Computed values

Ta(CH3O)4N* + H* → Ta(CH3O)3N* + CH3OH* on the N-terminated ε-TaN(10-11) surface / RPBE//rev-vdW-DF2 (remark: this method puts whole depositions too far uphill) / Δ$_{r}$E for separately adsorbed species: 0.45 eV
H$_{2}$SO$_{5}$-mediated Si–Si oxidation in water at the SiH(OH)-Si edge unit of a Si(100) cluster model (ten-atom Si cage, dangling bonds saturated with hydrogen), +3 explicit H2O, [etchant] = 1 mol/L, preassociated, alternative to the lowest path, single-step oxidation / PBE0-D3(BJ)/SMD//B3LYP-D4 (remark: this method missed its lab check) / free energy of activation ΔG$_{act}$ (25 °C, max. rise from reactants or any prior minimum): 95.8 kJ/mol
initial complex formed between IrCl3 and HCOOH in the gas phase before protolytic cleavage to Ir(HCOO)Cl2 and HCl, triplet state / ωB97X-D3(BJ) / S − S(separated reactants) at 298 K and 1 bar: -174.3 J/(mol K) / Hirshfeld group charge Q of the atoms originating from the first reactant: -0.18 e / net spin population on the first reactant fragment: 1.96
bare Ir(111) surface, band of the rock of CH3 bonded to N (mixed with the antisymmetric N-C stretch of CH3 bonded to N; the 2nd highest in wavenumber of 3 such; 6 modes per cell) at the reacting site after the step Ti(NMe2)4 → Ti(NMe2)3* + NMe2*, 1.0 nm² per periodic cell / r²SCAN+rVV10 (remark: such values missed their lab check in r2SCAN+rVV10; the product may have lower forms) / intensity-weighted band center in the harmonic approximation: 1139 cm⁻¹ / harmonic wavenumber after deuteration (H → D): 937 cm⁻¹
N_O defect near the Al$_{2}$O$_{3}$-on-GaN(0001) interface, 4.6 Å into amorphous Al$_{2}$O$_{3}$ from interface 2 (N face, (000$\bar{1}$), of GaN), site bonded to 3 Al / HSE (remark: one site in one model; this method missed its lab check) / Fermi contact coupling of 14N at the atom carrying the most spin, charge state 0: 26.9 MHz
gaseous SnH3(OSiMe3), name: trihydrido(trimethylsiloxo)tin / G0W0@ωB97X-D3(BJ)//ωB97X-D3(BJ) / binding energy of occupied level 1, counted from the highest, with levels of like energy grouped: 10.1 eV
free-standing (101)-oriented anatase TiO$_{2}$ film (I41/amd, 4 cation layers thick), p(2×1), 1 × (3 O → 2 N) per face per 39 Å² cell / one-shot HSE06 on r²SCAN+rVV10 orbitals and geometries (remark: not checked against measurements; these methods wrongly put other TiO2 phases below rutile) / ΔE vs. bulk rutile (P42/mnm) and free NH$_{3}$, H$_{2}$O, 0 K: 669.8 meV per cation / parent-crystal energy referenced to the bulk P42/mnm rutile phase: -90.5 meV per cation
formation of ScF$_{2}$(OOH)(H$_{2}$O) and Sc(OH)$_{3}$(H$_{2}$O) from H$_{2}$O$_{2}$ and Sc(OH)$_{2}$(OScF$_{2}$(H$_{2}$O))(H$_{2}$O) in aqueous solution, undissociated solutes at 1 mol L⁻¹ in pure water, no explicit solvent molecules / ωB97M-V/C-PCM//B3LYP-D4 (remark: checked against only a few measurements) / ΔG of reaction (25 °C): 24.1 kJ/mol
Si-O bond-breaking step in the wet etch of SiF$_{3}$-OSn(OH)$_{3}$ (cluster model of Sn silicate) by aqueous F⁻, 3 additional explicit water molecules, 1 M etchant, associative mechanism / LC-ωPBE-D3(BJ)/SMD//B3LYP-D4 (remark: this method missed its lab check; includes the metal's uptake of water; the metal may hold too few waters; forms with a further bridge, which can be much lower, were left out) / reactant-complex free energy at 25 °C, referenced to the free reactants: -39.4 kJ/mol / ΔG of TS1 for Si-F bond formation at 25 °C with respect to the separate reactants: -26.0 kJ/mol / relative free energy ΔG of the adduct IM1 at 25 °C (separated reactants taken as zero): -46.5 kJ/mol / Gibbs free energy of TS2 (2 H transfers) relative to the separated reactants at 25 °C: -23.9 kJ/mol / second-intermediate free energy referenced to the free reactants (adduct, 25 °C): -42.3 kJ/mol / free energy of the Si–O bond-forming transition state TS3 relative to the isolated reactants at 25 °C: -25.6 kJ/mol
polar orthorhombic Hf$_{0.5}$Zr$_{0.5}$O$_{2}$ (space group 29) with a cation-site Sn fraction of 6.25%, (001)-oriented film at +2% biaxial strain, single Hf$_{15}$Zr$_{15}$Sn$_{2}$O$_{64}$ special quasirandom structure / r²SCAN+rVV10 / average anion off-centring along the polar direction, relative to the fluorite sites: 0.246 Å
In at the Rh/TiN coincidence phase boundary with (111) planes facing each other and Ti-terminated TiN, one impurity atom per 1.00 nm², near-coincidence match of 16:13 surface cells, in-plane rotation 13.9°, misfit accommodated by straining TiN -0.4% and -0.4% / GGA-PBEsol (remark: the same calculation in r2SCAN missed its lab check; an idealized interface, with no sites tried inside the TiN; the conductor would break within itself first) / change in Griffith work of interfacial separation per solute atom (Rice-Wang, negative if embrittling), solute on the TiN fracture surface: 0.02 eV
OH-terminated α-cristobalite SiO$_{2}$(101) bearing 4.9 single Si–OH groups per square nanometer, C atom (in C9H24HfN3; bonded to 3 H and N; one of 3 alike) of the adsorbed product of the step O-H* + Hf(NEtMe)4 → O-Hf(NEtMe)3* + HNEtMe, surface coverage 0.61 nm⁻² / PBEsol ΔSCF on r²SCAN+rVV10 geometries (remark: not checked against measurements; the product may have lower forms) / C 1s CLS referenced to C bonded to 3 H and N in free Hf(NMeEt)4, average of 4 like atoms: -0.27 eV
HF-mediated Si–N bond cleavage in the Si(NH$_{2}$)$_{2}$(OH)-NHSiH$_{3}$ cluster model of SiN_x in water, A-type (associative) path, +1 explicit H2O, 1 M etchant / DLPNO-CCSD(T)/CBS//B3LYP-D4 plus ωB97M-V/SMD solvation (remark: this method missed its lab check; probably overstates the barrier, as another protonated group would leave first; ωB97M-V's Si-N barriers are far below those from measured etch rates) / free energy of activation ΔG$_{act}$ (25 °C, max. rise from reactants or any prior minimum): 78.2 kJ/mol / log10 of the Eyring rate constant per bond (s⁻¹) at 25 °C and 1 M etchant: -0.9
the reaction Ta(CH3)3Cl2* → Ta(CH3)2Cl2* + CH3* on Al-terminated Al3Ta(110) precovered with 17.2 H per nm², 1.4 nm² cell / rev-vdW-DF2 (remark: this method missed its lab check on clean surfaces' barriers; the surface itself rearranges; the layer rearranges into a higher form than its reference, and a lower one may exist; the search may have missed a lower arrangement of the layer; may include a further rebuilding of the surface; only an estimate, as no saddle converged; DFT didn't follow the whole path) / intrinsic activation energy of the surface step, from the adsorbed reactant: 0.98 eV
one additional S atom incorporated in an amorphous MoN matrix, averaged over supercells, no ZPE correction / RPBE on rescaled r²SCAN geometries (remark: not checked against measurements; a most stable site has a host atom moved to another place, and a lower one may have been missed; an unconverged hop may be higher; leaves out a cell with no converged saddle; for H in metallic glasses such barriers are mostly above the measured ones; a learned potential made the glass) / E$_{a}$ for diffusion: 3.31 eV
non-crystalline In-Zn oxide of metal composition In:Zn = 1:3, In atom (neighbours O at 2.07, 2.10, 2.17 and 2.21 Å; H at 1.82 Å; nearest metal Zn at 3.13 Å; 1.82 Å from the defect) at an O vacancy holding two H (charge 0; as two H on metals; the missing O was bonded to 1 In and 3 Zn; nearest metals In at 2.0 Å, Zn at 2.1 Å, Zn at 2.1 Å, Zn at 2.3 Å and In at 3.3 Å) / LAK ΔSCF on r²SCAN geometries (remark: not checked against measurements; a learned potential made the glass) / In 3d core-level shift (CLS) from the mean In binding energy in the pristine film: -0.10 eV